## C2H6N10O2 [P-1, no. 2], at 6 GPa
rVV10 results
softest optical mode frequency at q = 0 (negative if unstable): 72.38 1/cm

## Ag2F8Mg [I422, no. 97], on the lattice of MgCu2F8
hybrid DFT (HSE06) results
average distance from each atom to its closest neighbor: 1.917 angstrom
mean bond length between the Ag site and its 4 nearest neighbours: 1.898 angstrom

## Ca3NaO9Ta2 [P-3m1, no. 164], on the lattice of NaBa3Ta2O9
DFT (LDA) results
DOS within ~0.4 eV of E_F: 0.527 states/eV per atom

## BeCuSn2As4 [I-4]
DFT (PBEsol) results
heat of formation: -0.1 eV/atom